Relaxed structures from a DFT study of C on As's site at the coherent twin boundary on (111) in BAs (F-43m); a rotation twin

They can include metastable forms, forms that only their symmetry keeps from distorting, and reference structures, such as a clean host or a free molecule. Many lattices were held, and may come from another functional. Learned potentials proposed many of the starting structures, and made any amorphous part.

A periodic cell with the fault and a point defect at one site (143 As, 144 B and 1 C atoms, charge -1), relaxed in r2SCAN:
288
Lattice="10.1538 -5.8623 0 0 11.7246 0 0 0 33.2042" pbc="T T T"
As 5.081 -2.933 2.073
As 8.462 -2.932 2.071
As -0.001 0 2.069
As 3.382 0 2.071
As 6.768 0 2.065
As 1.69 2.931 2.071
As 5.072 2.929 2.073
As 8.461 2.934 2.071
As -0.001 5.868 2.073
As 3.384 5.863 2.065
As 6.77 5.862 2.071
As 1.691 8.796 2.071
B 6.775 -3.912 2.77
B 1.69 -0.975 2.765
B 5.077 -0.977 2.758
B 8.461 -0.975 2.757
B -0.001 1.952 2.765
B 3.377 1.951 2.771
B 6.768 1.954 2.757
B 1.692 4.887 2.758
B 5.075 4.885 2.757
B 8.463 4.887 2.765
B -0.001 7.825 2.77
B 3.385 7.816 2.758
As 1.688 -0.975 4.843
As 5.078 -0.978 4.83
As 8.462 -0.975 4.83
As -0.001 1.95 4.843
As 6.766 1.954 4.829
As 1.691 4.888 4.83
As 5.075 4.884 4.829
As 8.465 4.888 4.843
As 3.386 7.816 4.83
As 6.782 -3.915 4.852
As 3.371 1.947 4.852
As -0.001 7.832 4.852
B 3.385 -1.954 5.517
B 6.771 -1.954 5.522
B 5.075 0.976 5.522
B 8.46 0.98 5.522
B 0 3.91 5.517
B 3.382 3.908 5.522
B 6.768 3.908 5.517
B 1.693 6.842 5.522
B 5.078 6.838 5.522
B 8.481 -4.896 5.561
B 1.672 0.966 5.562
B 0 9.794 5.561
As 3.384 -1.954 7.584
As 6.774 -1.955 7.591
As 5.073 0.973 7.591
As 8.46 0.982 7.591
As 0 3.908 7.584
As 3.38 3.907 7.591
As 6.769 3.908 7.584
As 1.694 6.844 7.591
As 5.08 6.836 7.591
As 8.494 -4.904 7.655
As 1.659 0.958 7.655
As 0 9.809 7.655
B 5.079 -2.932 8.271
B 8.465 -2.931 8.276
B 3.382 -0.003 8.276
B 6.769 0 8.272
B 1.688 2.931 8.276
B 5.075 2.93 8.271
B 8.46 2.935 8.276
B 0 5.865 8.271
B 3.385 5.862 8.272
B 6.771 5.859 8.276
B 1.694 8.797 8.276
B 0 0 8.624
As 8.511 -2.992 10.36
As 5.088 -2.937 10.362
C 0 0 10.374
As 3.307 -0.013 10.36
As 6.769 0 10.36
As 1.643 2.87 10.36
As 5.066 2.925 10.362
As 8.489 3.004 10.36
As 6.847 5.85 10.36
As 0 5.875 10.362
As 3.385 5.862 10.36
As 1.665 8.866 10.36
B 8.749 -5.051 10.945
B 1.405 0.811 10.945
B 0 10.102 10.946
B 3.392 -1.959 11.045
B 6.801 -1.985 11.046
B 5.034 0.965 11.046
B 8.472 1.02 11.046
B 0 3.917 11.045
B 3.353 3.877 11.046
B 6.761 3.903 11.045
B 5.12 6.827 11.046
B 1.681 6.882 11.046
As 8.506 -4.911 13.061
As 3.381 -1.952 13.115
As 6.777 -1.96 13.11
As 1.648 0.951 13.061
As 5.068 0.973 13.11
As 8.463 0.987 13.11
As 0 3.904 13.115
As 3.377 3.902 13.11
As 6.773 3.91 13.115
As 1.691 6.849 13.11
As 5.087 6.835 13.11
As 0 9.822 13.061
B 6.797 -3.925 13.769
B 1.685 -0.973 13.81
B 5.079 -0.982 13.801
B 8.465 -0.973 13.801
B 0 1.945 13.81
B 3.357 1.938 13.769
B 6.764 1.955 13.801
B 1.689 4.889 13.801
B 5.075 4.88 13.801
B 8.469 4.889 13.81
B 0 7.848 13.77
B 3.39 7.817 13.801
As 6.783 -3.916 15.856
As 1.692 -0.977 15.876
As 5.079 -0.979 15.874
As 8.462 -0.975 15.874
As 3.371 1.946 15.856
As 0 1.953 15.876
As 6.767 1.953 15.874
As 1.692 4.888 15.874
As 5.075 4.883 15.874
As 8.462 4.885 15.876
As 0 7.832 15.856
As 3.387 7.816 15.874
B 5.086 -2.936 16.558
B 8.464 -2.932 16.566
B 0 0 16.572
B 3.383 -0.002 16.567
B 6.769 0 16.568
B 1.69 2.931 16.566
B 5.068 2.926 16.558
B 8.461 2.933 16.566
B 0 5.872 16.558
B 3.385 5.862 16.568
B 6.771 5.86 16.566
B 1.693 8.795 16.566
As 5.081 -2.934 18.636
As 8.461 -2.931 18.64
As 0 0 18.643
As 3.385 0 18.64
As 6.769 0 18.642
As 1.693 2.931 18.64
As 5.073 2.929 18.636
As 8.462 2.93 18.64
As 0 5.867 18.636
As 3.385 5.862 18.642
As 6.769 5.862 18.64
As 1.692 8.793 18.64
B 8.461 -4.885 19.336
B 3.386 -1.955 19.331
B 6.77 -1.955 19.335
B 1.693 0.977 19.336
B 5.076 0.976 19.336
B 8.461 0.977 19.335
B 0 3.91 19.331
B 3.384 3.908 19.335
B 6.767 3.907 19.331
B 1.692 6.84 19.335
B 5.077 6.839 19.335
B 0 9.77 19.336
As 8.461 -4.885 21.409
As 3.386 -1.955 21.407
As 6.769 -1.954 21.41
As 1.693 0.977 21.41
As 5.077 0.977 21.41
As 8.462 0.977 21.41
As 0 3.909 21.407
As 3.385 3.908 21.41
As 6.768 3.907 21.407
As 1.692 6.839 21.41
As 5.077 6.839 21.41
As 0 9.77 21.41
B 6.769 -3.908 22.104
B 1.693 -0.978 22.102
B 5.077 -0.977 22.103
B 8.461 -0.977 22.103
B 0 1.955 22.102
B 3.384 1.954 22.104
B 6.769 1.954 22.103
B 1.692 4.885 22.103
B 5.076 4.885 22.103
B 8.46 4.885 22.102
B 0 7.816 22.104
B 3.384 7.816 22.103
As 6.769 -3.908 24.177
As 1.692 -0.977 24.176
As 5.076 -0.977 24.177
As 8.461 -0.977 24.177
As 0 1.955 24.176
As 3.384 1.954 24.177
As 6.769 1.954 24.177
As 1.692 4.885 24.177
As 5.077 4.885 24.177
As 8.461 4.885 24.176
As 0 7.816 24.177
As 3.384 7.817 24.177
B 5.076 -2.931 24.872
B 8.461 -2.931 24.872
B -0.001 0 24.871
B 3.384 0 24.872
B 6.769 0 24.872
B 1.691 2.931 24.872
B 5.076 2.931 24.872
B 8.461 2.931 24.872
B -0.001 5.862 24.872
B 3.384 5.862 24.871
B 6.769 5.862 24.872
B 1.692 8.793 24.872
As 5.076 -2.931 26.968
As 8.461 -2.931 26.968
As -0.001 0 26.968
As 3.384 0 26.968
As 6.768 0 26.968
As 1.691 2.931 26.968
As 5.076 2.931 26.968
As 8.461 2.931 26.968
As -0.001 5.862 26.968
As 3.384 5.862 26.968
As 6.768 5.862 26.968
As 1.692 8.794 26.968
B 6.769 -3.908 27.666
B 1.692 -0.977 27.667
B 5.076 -0.977 27.667
B 8.461 -0.977 27.667
B -0.001 1.955 27.667
B 3.384 1.954 27.666
B 6.769 1.954 27.667
B 1.692 4.886 27.667
B 5.076 4.885 27.667
B 8.461 4.885 27.667
B -0.001 7.817 27.666
B 3.384 7.817 27.667
As 6.769 -3.908 29.738
As 1.692 -0.977 29.739
As 5.076 -0.977 29.738
As 8.461 -0.977 29.738
As -0.001 1.955 29.739
As 3.383 1.954 29.738
As 6.768 1.954 29.739
As 1.691 4.886 29.738
As 5.076 4.885 29.738
As 8.46 4.885 29.739
As -0.001 7.817 29.738
As 3.384 7.817 29.739
B 8.461 -4.885 30.431
B 3.384 -1.954 30.432
B 6.769 -1.954 30.431
B 1.692 0.977 30.431
B 5.076 0.977 30.431
B 8.461 0.978 30.431
B -0.001 3.909 30.432
B 3.384 3.908 30.431
B 6.768 3.908 30.432
B 1.691 6.84 30.431
B 5.077 6.84 30.431
B -0.001 9.771 30.431
As 8.461 -4.885 32.506
As 3.384 -1.954 32.508
As 6.769 -1.954 32.506
As 1.691 0.977 32.506
As 5.075 0.977 32.506
As 8.461 0.978 32.506
As -0.001 3.91 32.508
As 3.383 3.908 32.506
As 6.767 3.908 32.508
As 1.691 6.841 32.506
As 5.077 6.839 32.506
As -0.001 9.771 32.506
B 5.079 -2.932 33.2
B 8.461 -2.931 33.199
B -0.001 0.001 33.198
B 3.383 0.001 33.199
B 6.768 0 33.196
B 1.691 2.931 33.199
B 5.074 2.93 33.2
B 8.461 2.932 33.199
B -0.001 5.866 33.2
B 3.384 5.863 33.196
B 6.769 5.863 33.199
B 1.691 8.795 33.199

A periodic cell with the fault and a point defect at one site (143 As, 144 B and 1 C atoms, charge -1), relaxed in r2SCAN:
288
Lattice="10.1538 -5.8623 0 0 11.7246 0 0 0 33.2042" pbc="T T T"
B 8.468 -2.935 0.007
B 0.002 0.001 0
B 3.382 0.001 0.001
B 1.692 2.928 0.001
B 5.071 2.927 0.007
B 1.692 8.801 0.007
As 5.077 -2.93 2.068
As 8.473 -2.938 2.088
As 0.005 0.003 2.078
As 3.379 0.003 2.078
As 6.768 -0.001 2.067
As 1.692 2.925 2.078
As 5.065 2.924 2.088
As 8.461 2.932 2.067
As 0.001 5.862 2.067
As 3.384 5.862 2.067
As 6.77 5.862 2.067
As 1.692 8.807 2.088
B 6.769 -3.908 2.758
B 1.692 -0.954 2.796
B 5.074 -0.975 2.757
B 8.461 -0.977 2.758
B 0.02 1.942 2.796
B 3.364 1.942 2.796
B 6.769 1.954 2.758
B 1.692 4.882 2.757
B 5.077 4.885 2.758
B 8.464 4.887 2.757
B 0 7.816 2.758
B 3.385 7.816 2.758
As 6.769 -3.907 4.827
As 5.069 -0.972 4.827
As 8.46 -0.977 4.828
As 6.769 1.955 4.827
As 1.692 4.876 4.827
As 5.077 4.885 4.828
As 8.469 4.89 4.827
As 0 7.816 4.827
As 3.383 7.816 4.827
As 1.692 -0.937 4.891
As 0.034 1.934 4.892
As 3.349 1.934 4.892
B 8.463 -4.875 5.512
B 10.146 -1.961 5.512
B 6.762 -1.95 5.506
B 5.075 0.987 5.512
B 8.461 0.977 5.51
B 3.392 3.902 5.512
B 6.776 3.912 5.506
B 1.692 6.831 5.506
B 5.077 6.84 5.51
B 0.01 9.767 5.512
B 3.375 9.767 5.511
B 1.692 0.977 5.857
As 8.538 -4.876 7.571
As 3.338 -1.892 7.571
As 6.758 -1.947 7.573
C 1.692 0.977 7.578
As 5 0.986 7.571
As 8.461 0.978 7.578
As 0.03 3.838 7.571
As 3.353 3.838 7.571
As 6.78 3.915 7.573
As 1.692 6.827 7.573
As 5.076 6.84 7.578
As 0.046 9.833 7.571
B 0.285 0.165 8.146
B 3.1 0.164 8.146
B 1.692 2.603 8.146
B 8.453 -2.926 8.247
B 5.084 2.936 8.247
B 1.692 8.785 8.247
B 5.047 -2.898 8.258
B 6.725 0.01 8.258
B 8.492 2.965 8.258
B 0.013 5.82 8.258
B 3.371 5.82 8.258
B 6.813 5.872 8.258
As 5.067 -2.922 10.348
As 8.458 -2.929 10.341
As 0.047 0.027 10.298
As 3.338 0.027 10.298
As 6.756 0.004 10.347
As 1.692 2.878 10.298
As 5.08 2.933 10.34
As 8.471 2.941 10.347
As 3.381 5.85 10.347
As 0.003 5.85 10.348
As 6.782 5.866 10.347
As 1.692 8.79 10.341
B 8.483 -4.886 11.024
B 6.765 -1.952 11.042
B 3.374 -1.934 11.024
B 5.054 0.977 11.024
B 8.461 0.978 11.036
B 0.011 3.889 11.024
B 3.372 3.89 11.024
B 6.772 3.911 11.042
B 1.692 6.836 11.042
B 5.076 6.839 11.036
B 0.01 9.79 11.024
B 1.692 0.977 11.087
As 8.471 -4.886 13.101
As 6.769 -1.953 13.109
As 3.381 -1.945 13.101
As 1.692 0.977 13.133
As 5.067 0.976 13.101
As 8.461 0.978 13.107
As 0.006 3.901 13.101
As 3.379 3.901 13.101
As 6.77 3.909 13.109
As 1.692 6.839 13.11
As 5.077 6.84 13.107
As 0.004 9.78 13.101
B 6.773 -3.91 13.797
B 1.692 -0.976 13.813
B 5.075 -0.975 13.8
B 8.465 -0.979 13.797
B 0.001 1.954 13.813
B 3.383 1.954 13.813
B 6.765 1.952 13.797
B 1.692 4.883 13.8
B 5.073 4.883 13.797
B 8.464 4.887 13.8
B 0 7.822 13.797
B 3.384 7.821 13.797
As 6.771 -3.909 15.873
As 10.152 -3.907 15.882
As 5.076 -0.976 15.875
As 8.463 -0.978 15.874
As 3.386 1.955 15.883
As 6.768 1.953 15.874
As 1.692 4.885 15.875
As 5.075 4.885 15.874
As 8.462 4.886 15.875
As 0 7.819 15.873
As 3.384 7.819 15.874
As 1.692 10.746 15.883
B 5.077 -2.931 16.569
B 8.46 -2.93 16.573
B -0.001 0 16.574
B 3.385 0 16.574
B 6.769 0 16.569
B 1.692 2.932 16.574
B 5.077 2.932 16.573
B 8.46 2.931 16.569
B 0 5.863 16.569
B 3.384 5.863 16.569
B 6.769 5.862 16.569
B 1.692 8.793 16.573
As 5.077 -2.931 18.645
As 8.46 -2.93 18.647
As -0.001 0 18.647
As 3.385 0 18.647
As 6.769 0 18.644
As 1.692 2.932 18.648
As 5.078 2.932 18.647
As 8.461 2.931 18.645
As 0 5.863 18.644
As 3.385 5.863 18.644
As 6.769 5.862 18.644
As 1.692 8.792 18.647
B 8.461 -4.885 19.34
B 3.384 -1.954 19.34
B 6.768 -1.954 19.34
B 1.692 0.977 19.341
B 5.077 0.977 19.34
B 8.461 0.977 19.339
B -0.001 3.909 19.34
B 3.385 3.909 19.34
B 6.769 3.909 19.34
B 1.692 6.839 19.34
B 5.077 6.839 19.339
B 0 9.77 19.34
As 8.461 -4.885 21.415
As 3.385 -1.954 21.415
As 6.769 -1.954 21.415
As 1.692 0.977 21.415
As 5.077 0.977 21.415
As 8.462 0.977 21.414
As 0 3.909 21.415
As 3.385 3.909 21.415
As 6.77 3.909 21.415
As 1.692 6.839 21.415
As 5.077 6.839 21.414
As 0 9.77 21.415
B 6.769 -3.908 22.109
B 1.692 -0.977 22.109
B 5.077 -0.977 22.109
B 8.461 -0.977 22.109
B 0 1.954 22.109
B 3.385 1.954 22.109
B 6.769 1.954 22.109
B 1.692 4.885 22.109
B 5.077 4.886 22.109
B 8.461 4.885 22.109
B 0 7.816 22.109
B 3.384 7.816 22.109
As 6.769 -3.908 24.182
As 1.693 -0.977 24.182
As 5.077 -0.977 24.182
As 8.462 -0.977 24.182
As 0 1.954 24.183
As 3.385 1.954 24.182
As 6.77 1.954 24.182
As 1.693 4.885 24.182
As 5.077 4.885 24.182
As 8.462 4.885 24.182
As 0 7.816 24.182
As 3.385 7.816 24.182
B 5.077 -2.931 24.877
B 8.461 -2.931 24.877
B 0 0 24.877
B 3.385 0 24.877
B 6.769 0 24.877
B 1.692 2.931 24.877
B 5.077 2.931 24.877
B 8.462 2.931 24.877
B 0 5.862 24.877
B 3.385 5.862 24.877
B 6.769 5.862 24.877
B 1.692 8.793 24.877
As 5.077 -2.931 26.973
As 8.462 -2.931 26.973
As 0 0 26.974
As 3.385 0 26.974
As 6.769 0 26.974
As 1.692 2.931 26.974
As 5.077 2.931 26.973
As 8.461 2.931 26.973
As 0 5.862 26.974
As 3.385 5.862 26.974
As 6.769 5.862 26.974
As 1.692 8.793 26.973
B 6.77 -3.908 27.671
B 1.693 -0.977 27.671
B 5.078 -0.977 27.672
B 8.462 -0.977 27.671
B 0 1.954 27.671
B 3.385 1.954 27.671
B 6.769 1.954 27.671
B 1.693 4.886 27.672
B 5.077 4.885 27.671
B 8.461 4.885 27.672
B 0 7.817 27.671
B 3.385 7.817 27.671
As 6.77 -3.909 29.743
As 1.692 -0.977 29.742
As 5.078 -0.978 29.745
As 8.462 -0.978 29.743
As 0 1.954 29.743
As 3.384 1.954 29.743
As 6.769 1.953 29.743
As 1.692 4.886 29.745
As 5.076 4.885 29.743
As 8.461 4.885 29.745
As 0 7.817 29.743
As 3.385 7.817 29.743
B 8.463 -4.885 30.436
B 3.384 -1.954 30.436
B 6.772 -1.956 30.437
B 1.693 0.977 30.434
B 5.076 0.977 30.436
B 8.462 0.977 30.434
B 0.001 3.907 30.436
B 3.384 3.907 30.436
B 6.767 3.907 30.437
B 1.693 6.842 30.437
B 5.077 6.839 30.434
B 0.001 9.771 30.436
As 8.463 -4.886 32.511
As 3.384 -1.952 32.512
As 6.773 -1.957 32.514
As 1.692 0.977 32.509
As 5.075 0.976 32.512
As 8.462 0.977 32.508
As 0.002 3.907 32.512
As 3.383 3.907 32.512
As 6.766 3.906 32.514
As 1.692 6.843 32.514
As 5.077 6.839 32.508
As 0 9.772 32.511
B 5.077 -2.931 33.199
B 6.769 0 33.199
B 8.461 2.931 33.199
B 0 5.862 33.199
B 3.385 5.862 33.199
B 6.769 5.862 33.199

A periodic cell with the fault and a point defect at one site (143 As, 144 B and 1 C atoms, charge -1), relaxed in r2SCAN:
288
Lattice="10.1538 -5.8623 0 0 11.7246 0 0 0 33.2042" pbc="T T T"
As 5.077 -2.931 2.067
As 8.462 -2.932 2.065
As 0 0 2.066
As 3.384 0 2.065
As 6.769 -0.001 2.067
As 1.692 2.931 2.066
As 5.076 2.931 2.065
As 8.46 2.931 2.067
As 0 5.863 2.067
As 3.384 5.863 2.067
As 6.768 5.861 2.067
As 1.692 8.794 2.065
B 6.771 -3.909 2.759
B 1.692 -0.977 2.758
B 5.077 -0.977 2.759
B 8.463 -0.978 2.759
B 0 1.954 2.758
B 3.384 1.954 2.758
B 6.767 1.953 2.759
B 1.692 4.885 2.759
B 5.075 4.884 2.759
B 8.461 4.885 2.758
B 0 7.818 2.759
B 3.384 7.818 2.759
As 6.772 -3.91 4.835
As 1.692 -0.976 4.834
As 5.076 -0.977 4.834
As 8.464 -0.979 4.835
As 0.001 1.953 4.834
As 3.383 1.953 4.834
As 6.766 1.952 4.835
As 1.692 4.884 4.834
As 5.074 4.884 4.835
As 8.461 4.885 4.834
As 0 7.819 4.835
As 3.384 7.82 4.835
B 8.466 -4.888 5.53
B 6.77 -1.955 5.523
B 3.384 -1.949 5.531
B 1.692 0.977 5.526
B 5.072 0.975 5.53
B 8.461 0.977 5.522
B 0.004 3.905 5.53
B 3.38 3.905 5.531
B 6.768 3.908 5.522
B 1.692 6.84 5.522
B 5.077 6.839 5.522
B 0 9.775 5.53
As 8.471 -4.887 7.608
As 6.769 -1.954 7.593
As 3.381 -1.945 7.608
As 1.692 0.977 7.6
As 5.067 0.974 7.608
As 8.461 0.977 7.592
As 0.006 3.901 7.608
As 3.378 3.901 7.608
As 6.769 3.908 7.593
As 1.692 6.84 7.593
As 5.077 6.839 7.592
As 0.002 9.78 7.608
B 5.076 -2.93 8.283
B 8.461 -2.931 8.287
B 0.018 0.011 8.323
B 3.365 0.011 8.323
B 6.768 0 8.283
B 1.692 2.91 8.323
B 5.077 2.931 8.287
B 8.461 2.932 8.283
B 0.001 5.861 8.283
B 3.383 5.861 8.283
B 6.77 5.862 8.283
B 1.692 8.793 8.287
As 5.078 -2.929 10.374
As 8.468 -2.935 10.378
As 0.033 0.019 10.439
As 3.351 0.019 10.438
As 6.769 -0.002 10.374
As 1.692 2.892 10.439
As 5.07 2.927 10.378
As 8.46 2.932 10.374
As 0.002 5.862 10.374
As 3.382 5.863 10.374
As 6.77 5.861 10.374
As 1.692 8.801 10.378
B 6.775 -1.958 11.062
B 3.392 -1.948 11.066
B 5.075 0.966 11.066
B 8.461 0.977 11.059
B 0.009 3.912 11.066
B 3.374 3.912 11.066
B 6.763 3.905 11.062
B 10.145 3.914 11.066
B 1.692 6.846 11.062
B 5.076 6.839 11.059
B 8.462 6.829 11.066
B 1.692 0.977 11.403
As 8.537 -4.894 13.124
As 6.778 -1.959 13.128
As 3.354 -1.885 13.124
C 1.692 0.976 13.125
As 5 0.969 13.124
As 8.461 0.977 13.124
As 0.045 3.847 13.124
As 3.339 3.846 13.124
As 6.76 3.903 13.128
As 1.692 6.85 13.128
As 5.077 6.839 13.124
As 0.03 9.84 13.124
B 1.692 -0.651 13.698
B 0.283 1.79 13.698
B 3.1 1.79 13.697
B 6.809 -3.919 13.807
B 5.081 -0.98 13.803
B 8.491 -1.007 13.807
B 6.728 1.943 13.807
B 1.692 4.89 13.802
B 5.047 4.855 13.807
B 8.456 4.882 13.803
B 0.01 7.857 13.807
B 3.373 7.856 13.807
As 1.692 -0.925 15.821
As 0.045 1.928 15.821
As 3.339 1.928 15.821
As 6.778 -3.912 15.873
As 5.072 -0.975 15.876
As 8.469 -0.983 15.873
As 6.761 1.951 15.873
As 1.692 4.88 15.876
As 5.069 4.879 15.873
As 8.466 4.888 15.876
As 0.001 7.825 15.873
As 3.383 7.825 15.873
B 8.49 -2.948 16.531
B 5.048 2.914 16.531
B 1.692 8.826 16.531
B 5.081 -2.93 16.564
B 0.008 0.004 16.572
B 3.376 0.004 16.572
B 6.77 -0.005 16.564
B 1.692 2.921 16.572
B 8.457 2.932 16.564
B 0.004 5.865 16.564
B 3.38 5.865 16.564
B 6.768 5.857 16.564
As 5.079 -2.932 18.637
As 8.475 -2.939 18.619
As 0.001 0 18.639
As 3.383 0 18.639
As 6.77 -0.001 18.636
As 1.692 2.93 18.638
As 5.063 2.923 18.619
As 8.459 2.931 18.636
As 0 5.864 18.637
As 3.384 5.864 18.637
As 6.768 5.861 18.637
As 1.692 8.809 18.619
B 8.463 -4.887 19.329
B 3.385 -1.952 19.33
B 6.777 -1.959 19.32
B 1.692 0.977 19.335
B 5.074 0.975 19.329
B 8.461 0.977 19.331
B 0.002 3.907 19.329
B 3.382 3.907 19.329
B 6.76 3.903 19.32
B 10.153 3.91 19.329
B 1.692 6.849 19.32
B 5.077 6.839 19.331
As 8.461 -4.885 21.403
As 6.773 -1.957 21.398
As 1.692 0.977 21.406
As 5.077 0.977 21.403
As 8.461 0.977 21.405
As -0.001 3.908 21.403
As 3.385 3.908 21.403
As 6.765 3.906 21.399
As 1.692 6.844 21.398
As 5.077 6.839 21.405
As 0 9.77 21.403
As 3.384 9.77 21.403
B 6.77 -3.909 22.098
B 1.692 -0.977 22.099
B 5.078 -0.979 22.093
B 8.462 -0.978 22.098
B -0.001 1.954 22.099
B 3.385 1.954 22.099
B 6.768 1.954 22.098
B 1.692 4.887 22.093
B 5.076 4.885 22.098
B 8.459 4.884 22.094
B 0 7.817 22.098
B 3.384 7.816 22.098
As 6.769 -3.908 24.171
As 1.692 -0.978 24.172
As 5.078 -0.978 24.168
As 8.461 -0.977 24.171
As -0.001 1.954 24.172
As 3.385 1.954 24.171
As 6.769 1.954 24.171
As 1.692 4.886 24.168
As 5.077 4.885 24.171
As 8.46 4.884 24.169
As 0 7.816 24.171
As 3.384 7.816 24.171
B 5.077 -2.931 24.866
B 8.461 -2.931 24.867
B 3.385 -0.001 24.865
B 6.769 0 24.866
B 1.692 2.932 24.865
B 5.077 2.931 24.867
B 8.461 2.931 24.866
B 0 5.862 24.866
B 3.384 5.862 24.866
B 6.769 5.862 24.866
B 10.153 5.862 24.866
B 1.692 8.793 24.867
As 5.077 -2.931 26.963
As 8.461 -2.931 26.963
As -0.001 0 26.963
As 3.385 0 26.962
As 6.769 0 26.962
As 1.692 2.931 26.962
As 5.077 2.931 26.963
As 8.461 2.931 26.962
As 0 5.862 26.963
As 3.384 5.862 26.962
As 6.769 5.862 26.962
As 1.692 8.793 26.963
B 6.769 -3.908 27.661
B 1.692 -0.977 27.661
B 5.077 -0.977 27.662
B 8.461 -0.977 27.662
B 0 1.954 27.661
B 3.384 1.954 27.661
B 6.769 1.954 27.662
B 1.692 4.885 27.662
B 5.077 4.885 27.661
B 8.461 4.885 27.662
B 0 7.816 27.662
B 3.384 7.816 27.662
As 6.769 -3.909 29.733
As 1.692 -0.977 29.733
As 5.077 -0.977 29.733
As 8.461 -0.977 29.733
As 0 1.954 29.733
As 3.384 1.954 29.733
As 6.769 1.954 29.733
As 1.692 4.885 29.733
As 5.077 4.885 29.733
As 8.461 4.885 29.733
As 0 7.816 29.733
As 3.384 7.816 29.733
B 8.461 -4.886 30.426
B 3.385 -1.954 30.426
B 6.769 -1.954 30.426
B 1.692 0.977 30.426
B 5.077 0.977 30.426
B 8.461 0.977 30.427
B 0 3.908 30.426
B 3.384 3.908 30.426
B 6.769 3.908 30.426
B 1.692 6.839 30.426
B 5.077 6.839 30.427
B 0 9.77 30.426
As 8.461 -4.886 32.502
As 3.385 -1.954 32.501
As 6.769 -1.954 32.501
As 1.692 0.977 32.501
As 5.077 0.977 32.502
As 8.461 0.977 32.502
As 0 3.908 32.502
As 3.384 3.908 32.501
As 6.769 3.908 32.501
As 1.692 6.839 32.502
As 5.077 6.839 32.502
As -0.001 9.77 32.502
B 5.077 -2.931 33.195
B 8.462 -2.931 33.194
B 0 0 33.194
B 3.384 0 33.194
B 6.769 -0.001 33.195
B 1.692 2.931 33.194
B 5.076 2.931 33.194
B 8.461 2.931 33.195
B 0 5.863 33.195
B 3.384 5.863 33.195
B 6.769 5.862 33.195
B 1.692 8.794 33.194
